BaB5O7N (space group P21); r2SCAN meta-GGA; volume 8.4 Å³/atom
ZrTa2Zn (space group Pmma); r2SCAN meta-GGA; volume 18.3 Å³/atom
ScSn2Bi3 (space group P-3m1); r2SCAN+rVV10; volume 29.9 Å³/atom
LiTcO4 (space group P-1); r2SCAN meta-GGA; volume 14.2 Å³/atom